Computed values

We ran r²SCAN ΔSCF on r²SCAN+rVV10 geometries on a surface N atom (bonded to 2 H and Si, and to Al of the adsorbate; donating an H bond to N; level with the adsorbate-free surface's top heavy atom) beside intact adsorbed AlMe2(OiPr) on β-Si₃N₄(0001) slab terminated by 6.0 NH₂ and 6.0 NH per square nanometer of surface (areal coverage of 0.67 per square nanometer) (remark: its lab check passed, but had no case like this) and found that its N 1s core-electron binding energy (CEBE) from the adsorbate-free substrate's vacuum level on a scale anchored to one measured line is 402.88 eV, its N 1s CLS relative to the substrate component is 2.46 eV, its initial-state term of ΔE_B(N 1s) relative to the substrate line is 1.68 eV and its relaxation contribution to the N 1s chemical shift with respect to the substrate peak is 0.78 eV.